First-principles data

K2CuVTe4 (Fddd, orthorhombic)
functional: r²SCAN+rVV10
zz component of the Te electric-field-gradient tensor in its principal axis system: -9.85 ×10²¹ V/m²
asymmetry parameter η of the Te EFG tensor: 0.83

NbVP (P-62m, hexagonal)
functional: r2SCAN
remark: metallic, and in good metals electrons carry most of the heat
B/G ratio: 1.87
compressional wave velocity: 7.46 km/s
transverse speed of sound: 4.17 km/s
average sound velocity: 4.64 km/s
θ_D: 575 K
minimum lattice thermal conductivity: 1.5 W/m·K

Ni5AlP (P4/mmm, tetragonal)
functional: r2SCAN
occupation n_3d per Ni atom: 8.9
normalized first moment of the occupied Ni 3d projected density of states about E_F: -2.21 eV
occupation n_3p per Al atom: 2.5
normalized first moment of the occupied Al 3p projected density of states about E_F: -4.23 eV
occupation n_3p per P atom: 3.8
normalized first moment of the occupied P 3p projected density of states about E_F: -5.79 eV

Ca2MnAs2 (Ibam)
functional: r2SCAN
m*_h,b: 0.62 m_0
hole mass along the a-axis: 2.5 m_0
m_h* (∥ c): 2.7 m_0

Sr2PaScAs4 (P2/m)
functional: r²SCAN+rVV10 shifted to the HSE06 gap
RI at 589 nm (31° from the c axis): 3.41
index of refraction at 589 nm along a principal axis tilted 12° from a: 4.05
refractive index n along [010] at λ = 589 nm: 4.18

C9H11N3O4 (P21)
functional: r²SCAN+rVV10 shifted to the HSE06 gap
direct absorption onset at α = 1 μm⁻¹: 3.25 eV
calculated onset–gap separation (E_onset − E_gap): 0.38 eV
direct absorption onset at α = 10 μm⁻¹: 4.08 eV
direct contribution to the absorption coefficient at 589 nm: 0.00 per μm
ideal solar conversion efficiency of a 0.5 micron thick PV cell without phonon-assisted absorption: 1.0 %

CsMnBi (P4/nmm, tetragonal)
functional: r²SCAN+rVV10
Mn–Bi nearest-neighbor distance: 2.89 angstrom
Cs–Bi nearest-neighbor distance: 3.79 angstrom

ordered TlOBr0.5Cl0.5 (Pmm2, orthorhombic)
functional: r²SCAN+rVV10 shifted to the HSE06 gap
calculated onset–gap separation (E_onset − E_gap): 0.37 eV
direct absorption onset at α = 10 μm⁻¹: 2.78 eV
direct contribution to the absorption coefficient at 589 nm: 1.2 per μm
ideal solar conversion efficiency of a 0.5 micron thick PV cell without phonon-assisted absorption: 17.8 %